tetragonal Cs2CaI2Cl2 [I4/mmm] by LAK => theoretical bandgap energy 4.22 eV
Ti3Mo13 [Amm2], neutral Mo vacancy (site 1 of 7), 32-atom cell by HSE12s => density of states within about 0.4 eV of the Fermi energy 0.629 states/eV per atom
(110)-oriented monoclinic Pd-Ag-Sn compound PdAg4Sn surface [C2/m], 7.6 Å film by DFT (r2SCAN) => density of states within about 0.2 eV of the Fermi energy 0.333 states/eV per atom
orthorhombic Ti-Ta-Pt-Al compound Ti3TaPt2Al6 [Imm2], V_Ti⁰ center (next to 10 Al and 2 Ti), 24-atom cell, from the pure elements by MACE-MPA-0 (machine-learned potential) => ΔE_f 2.17 eV